Formula; Space group; Case; Theory; Result; experiment
defect chalcopyrite ZnGa2S4; I-4; -; an independent-particle absorption spectrum (r2SCAN, shifted to HSE06's gap); "calculated height of the onset of absorption above the band gap 0.03 eV; birefringence at 589 nm 0.003; refractive index at 589 nm 2.46"; -
wolframite-type scandium orthoniobate; -; -; an independent-particle absorption spectrum (r2SCAN, shifted to HSE06's gap); "calculated height of the onset of absorption above the band gap 0.10 eV; birefringence at 589 nm 0.117; refractive index at 589 nm 2.21"; -
Ba2Sr2CaTi5O15; Amm2; -; an independent-particle absorption spectrum (r2SCAN, shifted to HSE06's gap); "calculated height of the onset of absorption above the band gap 0.60 eV; birefringence at 589 nm 0.057; refractive index at 589 nm 2.26"; -
InSe3; P1; -; an independent-particle absorption spectrum (r2SCAN, shifted to r2SCAN+rVV10's gap); calculated height of the onset of absorption above the band gap 0.26 eV; -
Ba2Fe2As4O11; I4/mcm; gap: HSE06, wavelength: 589, thickness: 500; an independent-particle absorption spectrum (r2SCAN+U, shifted to HSE06's gap); "calculated height of the onset of absorption above the band gap 0.08 eV; refractive index at 589 nm 2.00; birefringence at 589 nm 0.016"; -
rock-salt ZnS; Fm-3m; gap: HSE06, wavelength: 633, thickness: 500; an independent-particle absorption spectrum (r2SCAN, shifted to HSE06's gap); "calculated height of the onset of absorption above the band gap 2.72 eV; refractive index at 633 nm 2.97; birefringence at 633 nm 0.000"; "ZnS (phase not stated): refractive index 2.368 (single crystal, at 589.3 nm, 300 K); ZnS (wurtzite, P63mc): size of the birefringence 0.02"
rock-salt calcia; -; gap: G0W0, wavelength: 589, thickness: 500; an independent-particle absorption spectrum (r2SCAN, shifted to G0W0's gap); "calculated height of the onset of absorption above the band gap 0.45 eV; refractive index at 589 nm 1.78; birefringence at 589 nm 0.000"; refractive index 1.84 (NaCl type, average over various wavelengths)
Cu2BeGeSe4; I-4; -; an independent-particle absorption spectrum (r2SCAN, shifted to HSE06's gap); calculated height of the onset of absorption above the band gap 0.17 eV; -
Fe7Ti3O15; P-1; gap: own, wavelength: 589, thickness: 50; r2SCAN+U; "calculated height of the onset of absorption above the band gap 0.08 eV; calculated Kane energy of the transition across the least direct gap 0.02 eV; refractive index at 589 nm 2.71; birefringence at 589 nm 0.226"; -
YSb3Te6; P2_1/m; -; an independent-particle absorption spectrum (r2SCAN+D4, shifted to HSE06's gap); "calculated height of the onset of absorption above the band gap 0.22 eV; birefringence at 589 nm 0.567; refractive index at 589 nm 4.94"; -
Na4CdP2; R-3m; -; an independent-particle absorption spectrum (r2SCAN, shifted to HSE06's gap); calculated height of the onset of absorption above the band gap 0.52 eV; -
CsSb2S4; P-1; -; an independent-particle absorption spectrum (r2SCAN, shifted to HSE06's gap); "calculated height of the onset of absorption above the band gap 0.59 eV; birefringence at 589 nm 0.460; refractive index at 589 nm 3.20"; -